First-principles data

crystal; space group; functional; result; experiment
Li3Lu2As3; R-3m, #166; r2SCAN+rVV10; "density 6.84 g cm⁻³; ΔE vs. competing phases 8 meV/atom; energy of cohesion 4.16 eV/atom; electronic DOS g(E_F) 0.02 per eV per atom"; -
LiFe2F6; C2/m, #12; r2SCAN+U; "density 3.77 g cm⁻³; ΔE vs. competing phases 27 meV/atom"; -
TiBr3; P-1, #2; DFT (PBE); "density 3.64 g cm⁻³; ΔE vs. competing phases 30 meV/atom; energy of cohesion 3.59 eV/atom; electronic DOS g(E_F) 0.51 per eV per atom"; "TiBr3 (phase not stated): cohesive energy = 3.41 eV per atom (heats of formation); TiBr3 (rhombohedral, R-3): density = 4.24 g/cm³ (X-ray diffraction)"
NbI2Br; C2/m; r2SCAN+rVV10; "density 5.53 g cm⁻³; ΔE vs. competing phases 51 meV/atom; energy of cohesion 3.53 eV/atom"; -